Relaxed structures from a DFT study of the aqueous cleavage of the Zr-O bond of Zr(OH)F2-OZr(OH)3 (a cluster model of ZrO2) by water; 3 further explicit waters, hydrolysis

They can include metastable forms and fragments. Learned potentials proposed many of the starting structures.

The reactants' complex (2 F, 12 H, 9 O and 2 Zr atoms, singlet), relaxed in B3LYP-D4 in a continuum of water:
25
pbc="F F F"
O -0.429 2.007 0.669
Zr -1.725 0.596 -0.067
O -1.711 -0.019 2.157
O -1.582 1.309 -1.989
O -0.633 -0.966 -0.485
Zr 1.261 -1.249 -1.075
O 1.771 0.815 -0.171
F 3.053 -0.878 -1.943
F 0.983 -2.9 -2.151
O 1.886 -2.086 0.663
O 0.541 0.029 -2.862
O 0.68 -0.938 2.822
O -3.706 0.276 0.062
H -0.435 2.279 1.598
H -2.365 -0.684 2.423
H -1.896 2.152 -2.343
H 2.31 1.41 -0.713
H 1.136 -1.354 2.041
H 2.8 -2.332 0.866
H 1.172 0.577 -3.352
H -0.259 0.605 -2.65
H -0.813 -0.368 2.446
H 1.255 -0.203 3.087
H 1.012 1.362 0.198
H -4.306 0.558 0.767

The products' complex (2 F, 12 H, 9 O and 2 Zr atoms, singlet), relaxed in B3LYP-D4 in a continuum of water:
25
pbc="F F F"
O -1.905 -0.687 -0.761
Zr -0.939 0.557 -2.068
O -1.764 2.226 -2.826
O -1.048 -0.582 -3.655
O 1.099 0.521 -1.88
Zr 1.126 -0.813 2.261
O 2.137 0.155 0.464
F 2.563 0.194 3.205
F 2.247 -2.463 1.973
O 0.182 -1.509 3.86
O -0.269 0.708 1.999
O -0.084 -1.852 0.688
O -0.811 1.858 -0.211
H -2.603 -0.357 -0.176
H -1.954 2.299 -3.772
H -1.052 -1.116 -4.455
H 2.774 0.871 0.606
H 1.631 0.096 -2.569
H -0.514 -1.231 4.468
H -1.066 0.72 2.549
H -0.579 1.421 0.689
H -0.815 -1.417 0.136
H 0.266 -2.602 0.184
H 1.729 0.295 -0.455
H -0.349 2.708 -0.254

The reactants' complex (2 F, 12 H, 9 O and 2 Zr atoms, singlet), relaxed in B3LYP-D4 in a continuum of water:
25
pbc="F F F"
O 0.349 1.823 0.695
Zr -1.536 0.683 0.126
O -1.484 0.23 2.428
O -1.139 1.025 -1.836
O -0.133 -0.981 0.173
Zr 1.83 -1.442 -0.655
O 2.382 0.463 -0.033
F 3.5 -1.612 -1.757
F 1.034 -3.041 -1.599
O 2.413 -2.482 0.952
O 1.014 -0.298 -2.517
O -2.476 2.366 0.673
O -3.126 -0.503 -0.025
H 0.442 2.134 1.608
H -2.281 0.444 2.941
H -1.207 1.896 -2.255
H 3.02 1.012 -0.511
H -2.153 3.168 1.104
H 2.743 -2.153 1.799
H 0.176 0.232 -2.329
H 0.829 -0.834 -3.302
H -1.211 -0.658 2.712
H -0.533 -1.766 0.58
H 1.212 1.328 0.449
H -3.663 -1.035 0.576
